Computed values

When KAg2NpCl8 (#2) is calculated with r2SCAN+U, the barycentre of the filled part of the Np 5f band referenced to the valence band edge E_v is -1.50 eV, the Cl 3p orbital occupancy per atom is 5.4 and the barycentre of the filled part of the Cl 3p band referenced to the valence band edge E_v is -2.40 eV.
When Sc2ZnIn (#123) is calculated with r2SCAN, the formation energy per atom is -0.4 eV per atom.
We ran r2SCAN+rVV10 shifted to the HSE06 gap on C7H3Li2NO4 (#15) and found that its 589 nm refractive index along an indicatrix axis inclined at 52° to a is 1.50, its index of refraction for b-polarized light (589 nm) is 1.81 and its n(589 nm) at 33° from c is 1.86.
We ran r2SCAN on Mg4InSn5 (#123) and found that its CIELAB lightness L* is 92, its color coordinate a* is -2, its b* is 0.00 and its C*_ab is 2.